Computed values

- Ru(dmbd)(CO)3* → Ru(CH3C(CH2)C(CH2)CH2)(CO)3* + H* on Ru(10-15) with 5.9 NH nm⁻² preadsorbed, 1.69 nm² cell, dmbd: 2,3-dimethylbutadiene: r2SCAN+rVV10//rev-vdW-DF2 (remark: the same calculation in rev-vdW-DF2 missed its lab check on clean surfaces' barriers; the layer rearranges into a higher form than its reference, and a lower one may exist; an adsorbed state may be short-lived; the barrier may be far too high, as the path may not begin at the reactant's lowest pose; the search may have missed a lower arrangement of the layer; further bonds break past the saddle) barrier height from the adsorbed reactant to the transition state 0.31 eV
- the reaction AlH2(hfac)* → AlH2* + hfac* on Cu(111), hfac: hexafluoroacetylacetonate: rev-vdW-DF2 (remark: this method missed its lab check; a bond is so stretched that an adsorbate may be little more than its pieces; DFT didn't follow the whole path) barrier height from the adsorbed reactant to the transition state 1.76 eV
- reaction TiCpCl3* → TiCpCl2* + Cl* on Si-terminated C49-TiSi2(021) (axes a < c < b): r2SCAN+rVV10//rev-vdW-DF2 (remark: the same calculation in rev-vdW-DF2 missed its lab check; an adsorbed state has a lower form, perhaps behind a barrier; DFT didn't follow the whole path) barrier height from the adsorbed reactant to the transition state 0.20 eV
- reaction Rh(EtCp)(cod)* → Rh(cod)* + (EtCp)* on Rh(211) precovered with 11.2 H per nm², 1.78 nm² cell, cod: 1,5-cyclooctadiene: RPBE//rev-vdW-DF2 (remark: an adsorbate's ring lies on the surface, and has nearly left its metal; the reactant is unbound in this method, so this means little) barrier height from the adsorbed reactant to the transition state 0.06 eV
- the reaction Mo(CH2CHCH2)3(CH2CHCH)* → Mo(CH2CHCH2)3* + CH2CHCH* on Mo(110) precovered with 9.1 O per nm², 1.75 nm² cell: RPBE//rev-vdW-DF2 barrier height from the adsorbed reactant to the transition state 0.54 eV, reverse barrier height, E_b,rev, from products at infinite separation on the surface 1.23 eV
- reaction Cu(dmap)* → Cu(CH3N(CH3)CH2C(CH3)O)* + H* on Al/Cu-terminated θ-CuAl2(101), dmap: 1-dimethylamino-2-propoxide: r2SCAN+rVV10//rev-vdW-DF2 (remark: the same calculation in rev-vdW-DF2 missed its lab check; the barrier may be too low, as DFT didn't follow the whole path) barrier height from the adsorbed reactant to the transition state 1.82 eV
- Co(CO)3(NO)* → Co(CO)3* + NO* on the (100) face of CoSi, Co/Si-terminated, with 12.8 H nm⁻² preadsorbed, 1.17 nm² cell: RPBE//rev-vdW-DF2 (remark: the layer rearranges into a higher form than its reference, and a lower one may exist; an adsorbed state may be short-lived; it may split as it lands; only an estimate, as no saddle converged; further bonds break past the saddle; the reactant is unbound in this method, so this means little) barrier height from the adsorbed reactant to the transition state 0.74 eV
- SiH3Cl* ⟶ SiH3* + Cl* on a 4.0 nm⁻² Cp-precovered, Si-terminated CoSi2(111) surface, 1.49 nm² cell: rev-vdW-DF2 (remark: this method missed its lab check on clean surfaces' barriers; the layer has a lower arrangement that the search missed; a structure isn't fully relaxed; a lower path, on which other bonds change too, may exist; the barrier may be too low, as DFT didn't follow the whole path) barrier height from the adsorbed reactant to the transition state 1.68 eV, E_TS − E(gas-phase reactant) 1.30 eV
- the reaction SiCl2* → SiCl* + Cl* on Ni/Si-terminated NiSi(111) precovered with 3.5 Cl per nm², 1.16 nm² cell: rev-vdW-DF2 (remark: this method missed its lab check on clean surfaces' barriers; the saddle has no imaginary mode on a rigid slab; the surface itself rearranges) barrier height from the adsorbed reactant to the transition state 0.27 eV, reverse barrier height, E_b,rev, from products at infinite separation on the surface 0.83 eV, E_TS(covered) − E_TS(clean), both relative to the gas phase 0.47 eV
- dissociation of adsorbed CH2OH into adsorbed CHOH and H on the Hf/N-terminated HfN(100) surface: RPBE//rev-vdW-DF2 barrier height from the adsorbed reactant to the transition state 1.67 eV
- reaction SiH* → H* + Si* on Si/Ti-terminated Ti5Si3(0001): rev-vdW-DF2 (remark: this method missed its lab check; the program warned about an electronic state; the barrier may be too low, as DFT didn't follow the whole path) barrier height from the adsorbed reactant to the transition state 0.25 eV
- SiH2I2* → SiH2I* + I* on Mo3Si(110), Si-terminated, 3.7 N(CH3)2 nm⁻² precoverage, 1.35 nm² cell: r2SCAN+rVV10//rev-vdW-DF2 (remark: the same calculation in rev-vdW-DF2 missed its lab check on clean surfaces' barriers; the layer rearranges into a higher form than its reference, and a lower one may exist; the search may have missed a lower arrangement of the layer) barrier height from the adsorbed reactant to the transition state 0.11 eV, reverse barrier height, E_b,rev, from products at infinite separation on the surface 0.56 eV, E_TS(covered) − E_TS(clean), both relative to the gas phase 0.40 eV